Simulation summary

Calculations on tetragonal Ba2CuNi3P8 in P-4m2 with PBEsol+DMFT yield a maximum PM-phase persistent d-shell moment of 0.050 Bohr magnetons, a maximum equal-time d-shell moment of 0.978 Bohr magnetons and a QP mass enhancement of 1.132.
With PBEsol+DMFT, we obtain for tetragonal Cu2Sn3ZnO6 in P4mm (same cell size and shape as Cd2Sn3ZnO6) a maximum PM-phase persistent d-shell moment of 0.016 Bohr magnetons, a maximum equal-time d-shell moment of 0.290 Bohr magnetons and a QP mass enhancement of 1.001.
With PBEsol+DMFT, we obtain for trigonal Ba2MnO3 in P-3m1 (pressure: 16 GPa) a maximum PM-phase persistent d-shell moment of 4.847 Bohr magnetons and a maximum equal-time d-shell moment of 4.862 Bohr magnetons.
With PBEsol+DMFT, we obtain for tetragonal V5Se4 in I4/m a maximum PM-phase persistent d-shell moment of 0.395 Bohr magnetons, a maximum equal-time d-shell moment of 1.941 Bohr magnetons and a QP mass enhancement of 1.419.
With PBEsol+DMFT, we obtain for monoclinic NbW3S4Te4 in Pm a maximum PM-phase persistent d-shell moment of 0.142 Bohr magnetons, a maximum equal-time d-shell moment of 1.712 Bohr magnetons and a QP mass enhancement of 1.048.
Calculations on hexagonal Y2Rh6Al3B in P-6m2 with PBEsol+DMFT yield a maximum PM-phase persistent d-shell moment of 0.000 Bohr magnetons, a maximum equal-time d-shell moment of 1.163 Bohr magnetons and a QP mass enhancement of 1.060.
Calculations on monoclinic Co2Pt2NiAl in C2/m (under uniaxial strain of -1.5% in the [001] direction) with PBEsol+DMFT yield a maximum PM-phase persistent d-shell moment of 0.958 Bohr magnetons, a maximum equal-time d-shell moment of 1.643 Bohr magnetons and a QP mass enhancement of 2.249.
Calculations on hexagonal Fe3Ge (under uniaxial strain of +2.4% in the [0001] direction) with PBEsol+DMFT yield a maximum PM-phase persistent d-shell moment of 1.443 Bohr magnetons, a maximum equal-time d-shell moment of 2.167 Bohr magnetons and a QP mass enhancement of 3.625.
With PBEsol+DMFT, we obtain for Rh3NiGa2 in P-3m1 a maximum PM-phase persistent d-shell moment of 0.576 Bohr magnetons, a maximum equal-time d-shell moment of 1.190 Bohr magnetons and a QP mass enhancement of 1.828.
With PBEsol+DMFT, we obtain for orthorhombic CrRuP in Pnma (+2.4% biaxial strain in (001), no Poisson relaxation) a maximum PM-phase persistent d-shell moment of 3.522 Bohr magnetons and a maximum equal-time d-shell moment of 3.760 Bohr magnetons.
With PBEsol+DMFT, we obtain for Ba2PtNiS6 in Fm-3m (at 1 GPa) a maximum PM-phase persistent d-shell moment of 0.108 Bohr magnetons, a maximum equal-time d-shell moment of 1.056 Bohr magnetons and a QP mass enhancement of 1.042.
Calculations on Fe3Zn in Immm with PBEsol+DMFT yield a maximum PM-phase persistent d-shell moment of 1.703 Bohr magnetons and a maximum equal-time d-shell moment of 2.292 Bohr magnetons.
With PBEsol+DMFT, we obtain for cubic MoMnFeGa in P-43m a maximum PM-phase persistent d-shell moment of 0.308 Bohr magnetons and a maximum equal-time d-shell moment of 1.943 Bohr magnetons.
Calculations on MgMnF6 in P312 with PBEsol+DMFT yield a maximum PM-phase persistent d-shell moment of 2.952 Bohr magnetons and a maximum equal-time d-shell moment of 3.101 Bohr magnetons.
With PBEsol+DMFT, we obtain for triclinic FeRh2Se4 in P-1 a maximum PM-phase persistent d-shell moment of 1.339 Bohr magnetons, a maximum equal-time d-shell moment of 2.028 Bohr magnetons and a QP mass enhancement of 2.601.
Calculations on Nb5Mn in P4/mmm with PBEsol+DMFT yield a maximum PM-phase persistent d-shell moment of 0.319 Bohr magnetons, a maximum equal-time d-shell moment of 2.002 Bohr magnetons and a QP mass enhancement of 1.173.
Calculations on tetragonal PtRhCo8 in P4/m (biaxially strained by +2% in the (001) plane) with PBEsol+DMFT yield a maximum PM-phase persistent d-shell moment of 1.006 Bohr magnetons, a maximum equal-time d-shell moment of 1.708 Bohr magnetons and a QP mass enhancement of 2.673.
With PBEsol+DMFT, we obtain for monoclinic Na2VS2F in C2/m (pressure: 16 GPa) a maximum PM-phase persistent d-shell moment of 0.592 Bohr magnetons, a maximum equal-time d-shell moment of 1.956 Bohr magnetons and a QP mass enhancement of 1.591.
Calculations on orthorhombic Fe3Al2B2 in Cmmm with PBEsol+DMFT yield a maximum PM-phase persistent d-shell moment of 0.618 Bohr magnetons, a maximum equal-time d-shell moment of 1.776 Bohr magnetons and a QP mass enhancement of 1.821.
Calculations on orthorhombic FeAl2 in Fddd with PBEsol+DMFT yield a maximum PM-phase persistent d-shell moment of 0.080 Bohr magnetons and a maximum equal-time d-shell moment of 1.675 Bohr magnetons.
With PBEsol+DMFT, we obtain for rhombohedral Co2In2Cu in R3m a maximum PM-phase persistent d-shell moment of 1.185 Bohr magnetons, a maximum equal-time d-shell moment of 1.682 Bohr magnetons and a QP mass enhancement of 3.106.
Calculations on orthorhombic TiCrNi6 in Pmm2 with PBEsol+DMFT yield a maximum PM-phase persistent d-shell moment of 1.364 Bohr magnetons, a maximum equal-time d-shell moment of 2.477 Bohr magnetons and a QP mass enhancement of 1.866.
Calculations on Mn2NiSn3 in Cmmm with PBEsol+DMFT yield a maximum PM-phase persistent d-shell moment of 2.880 Bohr magnetons and a maximum equal-time d-shell moment of 3.191 Bohr magnetons.
With PBEsol+DMFT, we obtain for hexagonal PtMo2Se2Te4 in P-6m2 a maximum PM-phase persistent d-shell moment of 0.000 Bohr magnetons, a maximum equal-time d-shell moment of 1.790 Bohr magnetons and a QP mass enhancement of 1.013.